formula & case & theory & result \\
\hline
zinc blende GaN with Zn on 25% of the cation sites and Sn on 25% of the cation sites & stress-free, one quasi-random Ga24Zn12Sn12N48 cell & r²SCAN+rVV10 & average effective coordination number of Ga 3.9; average bond length of Ga 1.953 Å; average effective coordination number of Sn 4.0; average bond length of Sn 2.060 Å; average effective coordination number of Zn 3.9; average bond length of Zn 2.029 Å \\
Li-Ti co-doped h-BN-like GaN (2.08% Li, 4.17% Ti of cation sites), constrained to be planar & stress-free, one quasi-random Ga45Ti2LiN48 cell & r²SCAN+rVV10 & average effective coordination number of Ga 3.6; average bond length of Ga 1.940 Å; average effective coordination number of Ti 3.9; average bond length of Ti 1.950 Å; average effective coordination number of Li 3.3; average bond length of Li 1.999 Å \\